First-principles data

The O_F–Va_F complex in alpha-calcium difluoride (charge -1, C2v symmetry, local vibrational mode: the highest of 3) was studied in DFT (r2SCAN), where its share of the mode's kinetic energy (on the defect's O) equals 0.71, its share of the mode's kinetic energy (on a Ca 2.21 Å from the defect's O, the higher in share of 2 such) equals 0.04, its share of the mode's kinetic energy (on a Ca 2.21 Å from the defect's O, the lower in share of 2 such) equals 0.04 and its angle of the motion from a ⟨110⟩ direction (for the defect's O) equals 1 degrees. a shorted capacitor of tetragonal (P4mm) BaTiO3 (001) between Pt(001) electrodes (17 cation planes thick, ending in BaO, fcc Pt strained to fit the film, abrupt single-domain model, with La in place of all the outermost cations at its top interface, polarized away from the top interface, planes counted from the interface that the polarization points away from) was studied in r2SCAN+rVV10 (remark: not checked against measurements), where its density of states at the Fermi level in cation plane 7 equals 2.2e-06 per eV per cation, its density of states at the Fermi level in cation plane 8 equals 3.8e-06 per eV per cation, its density of states at the Fermi level in cation plane 9 equals 1.7e-07 per eV per cation, its density of states at the Fermi level in cation plane 10 equals 3.5e-06 per eV per cation, its density of states at the Fermi level in cation plane 11 equals 1.1e-07 per eV per cation and its density of states at the Fermi level in cation plane 12 equals 4.7e-05 per eV per cation. the reaction Hf(CH3O)(MeCp)(CH3)* → Hf(CH3O)(MeCp)* + CH3* on Si-terminated HfSi(210) (axes b < c < a) was studied in harmonic transition-state theory on RPBE//rev-vdW-DF2, where its log10 of the forward rate constant in s⁻¹ (200 °C) equals 2.6, its log10 of the forward rate constant in s⁻¹ (300 °C) equals 4.4, its log10 of the forward rate constant in s⁻¹ (400 °C) equals 5.7 and its log10 of the backward rate constant in s⁻¹ (300 °C, per site at unit coverages) equals 9.1. A surface Ti atom (bonded to 5 N, and to Cl and W of the adsorbate; level with the adsorbate-free surface's top heavy atom) beside reacted WCl6 (split into Cl4W (on N and Ti) and 2 × Cl (on Ti)) on clean TiN(100) (0.86 nm⁻² coverage) was studied in PBEsol ΔSCF on r2SCAN+rVV10 geometries (remark: its lab check passed, but had no case like this; other products may be lower), where its core-level Ti 2p3/2 binding-energy shift (relative to the substrate's own line) equals 0.05 eV. The band of the N-C stretch of CH2 bonded to C and N (mixed with the rock of CH3 bonded to C; the higher in wavenumber of 2 such; one mode per cell) at the reacting site after the step Si-H* + Hf(NEt2)4 → Si-Hf(NEt2)3* + HNEt2 on Si(100)-(2×1):H with one H bonded to each Si of every dimer (supercell cross-section 1.2 nm²) was studied in DFT (PBEsol) (remark: the product may have lower forms), where its harmonic wavenumber equals 1193 cm-1. the reaction HfI* → Hf* + I* on Hf/N-terminated HfN(100) was studied in rev-vdW-DF2, where its Hf-I distance in the transition state (breaking bond) equals 4.45 Å, its magnitude of the transition state's imaginary frequency (rigid slab) equals 6 cm-1, its net Bader charge on the adsorbate in the transition state equals -0.36 e and its zero-point correction to the forward barrier equals -0.01 eV. A C atom (bonded to H, 2 C and Co; one of 5 alike) of intact adsorbed CoCp(CO)2 on bare Ge(100) slab with p(2×2) dimer buckling (0.78 nm⁻² coverage) was studied in r2SCAN on r2SCAN+rVV10 geometries, where its Bader charge of C (ground state) equals -0.12 e and its range of the initial-state C 1s shifts over the like atoms (highest less lowest) equals 0.20 eV. Within DFT (r2SCAN), C trapped at a vacancy of Ti in Ti5Si3 (P63/mcm) (the lowest of the inequivalent Ti sites, C next to 5 Ti) (remark: rough, from a coarse k-mesh) is found to have a relaxation volume of 0.6 Å³. Within DFT (r2SCAN), Ar interstitial migration in Mo-Al compound Mo₃Al (Pm3̄n, no. 223) (rate-limiting transition state for 3D diffusion, Ar with 1 Al and 4 Mo neighbors) is found to have a shortest Ar-Al distance of 2.10 Å, a shortest Ar-Mo distance of 2.20 Å, a distance of Ar from the nearest ideal Al site of 1.48 Å and a length of Ar's hop of 1.33 Å. Within PBEsol (partly with r2SCAN force constants) + T-matrix, Pt_Al in wurtzite aluminium nitride (q = +1, spin state 2S = 2) (remark: not checked against measurements; the defect's scattering is probably a little low; a charged defect's resonance can depend on the cell's size; leaves out scattering by the defect's spin or reorientation) is found to have a lowest resonant phonon-scattering frequency (sharp or broad, from the scattering phase shifts) of 2.1 THz. Within r2SCAN with a full core hole, the mean spectrum of 8 random O atoms in In-Ga-Zn oxide (amorphous, 2:1:2 metal atomic ratio) (defect-free quenched configuration #7, spectral broadening 1 eV, measured ZnO peak used as the energy calibration standard) (remark: such values missed their lab check; a learned potential made the glass) is found to have an onset of the O K-edge absorption (where the cross-section reaches 0.25 Mb) of 531.87 eV, a centroid of the O K-edge absorption (over 528 to 548 eV) of 538.51 eV, a peak energy of the O K-edge absorption (1st of 2 peaks) of 535.1 eV and a peak energy of the O K-edge absorption (2nd of 2 peaks) of 538.7 eV. Within r2SCAN ΔSCF on HSE06 geometries, a Ga atom (bonded to 4 N at 1.94 to 1.96 Å; 3.4 Å from the defect's centre; 1.6 Å into the GaN from the interface at the N face (000-1) of GaN) at interstitial H (charge +1; 2.8 Å into the GaN from the interface at the N face (000-1) of GaN) in a stack of pseudomorphic Al0.25Ga0.75N on GaN(0001) (remark: atoms' shifts narrowly missed their lab check; one small model of the interface; the alloy is an ordered stand-in) is found to have a core-level Ga 2p binding-energy shift (relative to the mean line inside the GaN without the defect) of 0.33 eV. A Si atom (bonded to 4 O at 1.61 to 1.63 Å; 3.0 Å from the defect's centre; 1.1 Å into the amorphous SiO2 from the SiO2/HfO2 interface nearest the channel's upper face) at an O vacancy (charge 0; 0.9 Å into the amorphous SiO2 from the SiO2/HfO2 interface nearest the channel's upper face) in a stack of HfO2/SiO2 on Si(001) was studied in HSE06 ΔSCF (remark: atoms' shifts narrowly missed their lab check; one small model of the interface; includes a wider rearrangement of the stack; its carriers may lie in a trap of the stack's own; atoms move off their sites; a lower structure may be missing; the frozen core made Si's shifts 12% too large in test molecules; not converged with the cell's size), where its core-level Si 2p binding-energy shift (relative to the same atom without the defect) equals 0.16 eV. A C atom (bonded to 3 C) of intact adsorbed Sc(MeCp)3 on α-cristobalite SiO2(101) with 4.9 single silanols per nm² (coverage 0.61 per nm²) was studied in PBEsol ΔSCF on r2SCAN+rVV10 geometries (remark: its lab check passed, but had no case like this; partly dissociated, with a bond stretched by over 18%), where its core-level C 1s binding energy (from the vacuum level of the adsorbate-free surface, calibrated to one measured line) equals 288.76 eV. An O atom (bonded to 2 Ga and 1 Zn; 2.99 Å from the defect) at interstitial H (charge +1; as a hydroxyl; nearest metals Zn at 2.4 Å, Zn at 2.4 Å, Zn at 2.4 Å, Zn at 2.7 Å and Ga at 2.7 Å) in amorphous Ga-Zn mixed oxide with a molar Ga-to-Zn ratio of 1:1 was studied in HSE06 on r2SCAN geometries (remark: such values missed their lab check; a learned potential made the glass), where its quadrupole coupling C_Q of ¹⁷O equals 3.29 MHz. Within DFT (r2SCAN), the Sc_Hf–Si_Hf complex in polar orthorhombic hafnium(IV) oxide (Pca2₁, no. 29) (charge -2, C1 symmetry, local vibrational mode: the only one, mainly a stretch of O-Si) (remark: its lab check passed, but had no case like this; may lie within the host's longitudinal optical band) is found to have an isotope shift of the harmonic wavenumber (³⁰Si in place of ²⁸Si at the defect's Si) of -5.1 cm-1 and an isotope shift of the harmonic wavenumber (¹⁸O in place of ¹⁶O at an O 1.68 Å from the defect's Si) of -27.6 cm-1. the H₂PO₄⁻-induced splitting of the Si–N bond of the water-solvated silicon nitride cluster Si(NHSiH₃)(OH)₂-NHSiH₃ (3 additional explicit H₂O, etchant at 1 mol L⁻¹, associative reaction path) was studied in ωB97M-V/SMD//B3LYP-D4 (remark: this method missed its lab check), where its electronic energy of the reactant complex relative to the separated reactants equals -54.6 kJ/mol, its electronic energy of the first transition state relative to the separated reactants (Si-O forms) equals -20.0 kJ/mol, its electronic energy of the intermediate relative to the separated reactants (adduct) equals -77.3 kJ/mol, its electronic energy of the second transition state relative to the separated reactants (Si-N breaks) equals -62.7 kJ/mol and its electronic energy of the product complex relative to the separated reactants equals -98.8 kJ/mol. the aqueous process yielding P(O)(OH)₂(OAlCl₂(H₂O)) + AsH₃ from H₃PO₄ + AlCl₂(AsH₂)(H₂O) (in pure water, 1 M undissociated molecules, continuum solvation only) was studied in ωB97M-V/C-PCM//B3LYP-D4 (remark: checked against only a few measurements), where its Gibbs energy of reaction at 25 °C equals -118.4 kJ/mol. Y at the Σ19 (116)[1-10] symmetric tilt grain boundary in bcc Mo (one solute atom per 0.61 nm²) was studied in DFT (r2SCAN) (remark: this method missed its lab check), where its segregation energy from a substitutional site in bulk Mo (negative if bound) (most stable site) equals -2.74 eV. Within LAK ΔSCF on r2SCAN geometries, a Zn atom (neighbours O at 1.91, 2.02, 2.06, 2.17 and 2.30 Å; nearest metal In at 3.16 Å) in In-Ga-Zn oxide (amorphous, 10:1:1 metal atomic ratio) (no defects, quench #5) (remark: not checked against measurements; a learned potential made the glass) is found to have a core-level Zn 2p binding-energy shift (relative to its element's mean in the defect-free film) of -0.23 eV. an O vacancy in amorphous In-Mg-Zn oxide (In:Mg:Zn = 3:1:2) (mean over sites) was studied in DD-PBE0 + transition-state theory with r2SCAN prefactors (remark: a learned potential made the glass; not checked against measurements; only 5 of 12 sites gave a value; in r2SCAN it would probably ionise first at most sites; a larger cell would probably lower r2SCAN's barrier at most sites), where its log10 of the lowest-barrier hop's rate per second (charge 0, the vacancy moves, at 100 °C) equals -5.8, its log10 of the lowest-barrier hop's rate per second (charge 0, the vacancy moves, at 250 °C) equals -0.4 and its log10 of the lowest-barrier hop's rate per second (charge 0, the vacancy moves, at 400 °C) equals 2.6. An I atom (bonded to Si) of intact adsorbed SiH2I2 on amorphous Al2O3 with 7.2 F per nm² (coverage 0.90 per nm²) was studied in r2SCAN ΔSCF on r2SCAN+rVV10 geometries (remark: its lab check passed, but had no case like this; one small patch, and a learned potential made the glass; the surface is metastable, as it has a lower form), where its core-level I 3d5/2 binding energy (from the vacuum level of the adsorbate-free surface, calibrated to one measured line) equals 626.73 eV. Within DD-PBE0 on r2SCAN geometries, amorphous TiSi₂O₆ with one added Ir atom (q = 0 e, averaged over the simulation cells) (remark: not checked against measurements; a learned potential made the glass) is found to have a barrier to migrate 10 Å from its lowest site of 2.02 eV. a shorted capacitor of tetragonal (P4mm) PbTiO3 (001) between VN(001) electrodes (16 cation planes thick, ending in TiO2 below and PbO above, rock-salt VN strained to fit the film, abrupt single-domain model) was studied in LDA on r2SCAN+rVV10 geometries (remark: not checked against measurements; the electrode is strained by up to 5.3%; sensitive to spin; carriers spilled into the film in r2SCAN+rVV10, so barriers and fields reflect a pinned band edge, not the interface; electrons in the film probably pin an interface's barrier; sensitive to the k-mesh), where its difference between the polarities in the two interfaces' mean electron barrier (polarized up minus down) equals 0.17 eV.